Compound & Symmetry & Method & Incompressibility [GPa] \\
\hline
orthorhombic ordered Ba0.5Sr0.5Zn2 & Immm, orthorhombic & PBEsol & 37 \\
tetragonal ordered Ba1.5Sr0.5CuO2Se & I4mm, tetragonal & SevenNet-0 (machine-learned potential) & 57 \\
rhombohedral Ta2V3Cr & R-3m, rhombohedral & MACE-MPA-0 (machine-learned potential) & 245 \\
triclinic AuPbAsO4 & P-1, triclinic & PBEsol & 36 \\
monoclinic BaHBr2 & P2/m, monoclinic & PET-OMat-S (machine-learned potential) & 23 \\
Li2LaGaO4 & I-42m & PBEsol & 116 \\
CaSnSe2 & R-3m & PBEsol & 53 \\
Li2TeI6 & P-31m & MACE-MPA-0+D3(BJ) (machine-learned potential) & 14 \\
Hf2TiAg & P4/mmm & PET-MAD-S 1.6 (machine-learned potential) & 106 \\
orthorhombic Y2Ir2In & Immm, orthorhombic & HSE06 & 125 \\
Sr2CdSe3 & Immm & MACE-MPA-0 (machine-learned potential) & 46 \\
trigonal PtPdTe3S & P3m1, trigonal & rVV10 & 59 \\